Calculated properties

Task: estimate the r2SCAN with HSE06's shift result for amorphous In23.2Zn10.6Sn4.5Hf2.4O59.3 (remark: a learned potential made the glass).
Answer: refractive index at a wavelength of 633 nm 2.101

Task: estimate the r2SCAN+rVV10 result for amorphous La12Hf11Zr8.8Si3.5O64.7 (remark: a learned potential made the glass).
Answer: mass density ρ_m 6.578 g/cm³, Young's modulus (Y) 107 GPa, average coordination number of the cations 6.35, average bond length 2.235 angstrom and formation energy relative to the pure elements -3.66 eV atom⁻¹

Task: estimate the r2SCAN result for amorphous Ga18.3In10.7Sn9.2O61.8 (remark: a learned potential made the glass).
Answer: zero-frequency dielectric constant 14.1

Task: estimate the r2SCAN result for amorphous HZO (Zr:Hf = 57:43) (remark: a learned potential made the glass).
Answer: zero-frequency dielectric constant 23.0

Task: estimate the r2SCAN with HSE06's shift result for amorphous gallium-germanium-selenium (19 at.% Ga, 47 at.% Ge and 34 at.% Se) (remark: a learned potential made the glass; this method failed a lab check: Tauc gap, between like materials).
Answer: calculated Tauc gap energy E_T 0.820 eV

Task: estimate the r2SCAN result for amorphous Hf32.3Si2.8O54.5N10.4 (remark: a learned potential made the glass).
Answer: zero-frequency dielectric constant 20.5

Task: estimate the r2SCAN with HSE06's shift result for amorphous germanium-tellurium-selenium (32 at.% Ge, 60 at.% Te and 8 at.% Se) (remark: a learned potential made the glass).
Answer: refractive index at a wavelength of 1550 nm 4.187

Q: What does r2SCAN+rVV10 give for amorphous Si49B21La15Ti15 oxide (remark: a learned potential made the glass)?
A: The mass density ρ_m is 3.216 g/cm³, the Young's modulus (Y) is 66.5 GPa, the average coordination number of the cations is 4.45, the average bond length is 1.856 angstrom and the formation energy relative to the pure elements is -3.06 eV atom⁻¹.

Q: What does r2SCAN+rVV10 give for amorphous Hf21.1Al8.6Sc6.1O64.2 (remark: a learned potential made the glass)?
A: The mass density ρ_m is 7.454 g/cm³, the Young's modulus (Y) is 152 GPa, the average coordination number of the cations is 6.03, the average bond length is 2.059 angstrom and the formation energy relative to the pure elements is -3.63 eV atom⁻¹.

Task: estimate the r2SCAN+rVV10 result for amorphous Si0.917N0.083:H (28 at.% H, ρ = 2.152 g/cm³) (remark: a learned potential made the glass).
Answer: Young's modulus (Y) 83.9 GPa, ⟨CN⟩ 3.92, average bond length 2.264 angstrom, formation energy relative to the pure elements 0.101 eV atom⁻¹ and pressure P 2.7 GPa

Task: estimate the r2SCAN+rVV10 result for amorphous Nb32Ta7Te61 oxide (remark: a learned potential made the glass).
Answer: mass density ρ_m 5.343 g/cm³, Young's modulus (Y) 55.9 GPa, average coordination number of the cations 4.66, average bond length 1.963 angstrom and formation energy relative to the pure elements -1.86 eV atom⁻¹

Task: estimate the r2SCAN with HSE06's shift result for amorphous Al24K11.2Si7.7O57.1 (remark: a learned potential made the glass).
Answer: calculated Tauc gap energy E_T 5.44 eV and refractive index at a wavelength of 633 nm 1.532